DFT results

compound; space group; case; method; remark; result; lab value
YTaO₄; P2₁; -; DFT-PBEsol; -; calculated band gap 3.1 eV; YTaO4 (phase not stated): optical gap = 5.2 eV (luminescence excitation spectrum)
TaAlN₂; P-3m1; -; DFT-PBE; -; lowest optical phonon at the zone centre (negative if imaginary) 191.9 cm⁻¹; -
Zr₄C₃N; Pm-3m; -; DFT-r2SCAN; -; volume 13 Å³ per atom; -
In₃GaTe₄; P3m1; -1% (0001) biaxial strain; r2SCAN+D3(BJ); -; "hole mass (harmonic mean over directions) 0.214 m_e; energy relative to the unstrained cell 1.678 meV/atom; mean in-plane stress, positive in tension -0.752 GPa"; -
MgZnSe₂; P3m1; -; DFT-PBE; without LO-TO splitting; highest zone-center phonon frequency 313 cm⁻¹; -
CuPt-ordered InGaSb2; R3m; -1% uniaxial strain along [0001]; PET-OMAD-S (machine-learned potential); -; volume 31 Å³ per atom; -
Co₆ZrNiGe₅; P-6m2; -; PET-OMat-S (machine-learned potential); -; elastic constant C44 66.23 GPa; -
GeSi₅; P3m1; -; DFT (LDA); -; volume 20 Å³ per atom; -
Ta₃NbN₄; C2/m; -; DFT-r2SCAN; -; formation energy -1.3 eV per atom; -
CoFeNi₆; Fm-3m; -; MEAM (force field); -; bulk modulus 189 GPa; -
HgZnSe2; P3m1; -; PET-OMat-S (machine-learned potential); -; "shear modulus (Hill average) 18.73 GPa; Young's modulus (Hill average) 49.64 GPa; elastic constant C11 70.00 GPa; elastic constant C12 36.72 GPa; elastic constant C13 30.72 GPa; elastic constant C33 91.47 GPa"; -
Sb₂AsPO₁₀; C2; +1.5% axial strain along [001] at fixed cross-section; DFT-PBE; -; "mean distance to the nearest neighbour 1.728 Å; shortest distance from As to its first shell of neighbours 1.709 Å; longest distance from As to its first shell of neighbours 1.722 Å"; -
Sr₂ZrTiO₆; P4/mcc; -; RPBE+U; doubtful: it includes the strain energy of another functional's geometry; energy relative to the I4/m order 9.998 meV/atom; -
PbSrSn₂O₆; Fm-3m; -; DFT-PBEsol; -; mean electron effective mass 0.22 electron masses; -
SnSiGe₂O₈; C2/c; -; RPBE; doubtful: it includes the strain energy of another functional's geometry; energy relative to the P-1 order 0.058 meV/atom; -
TaNbHf3Mn; R3m; -; DFT (LDA); doubtful: it includes the strain energy of another functional's geometry; formation energy 0.2 eV per atom; -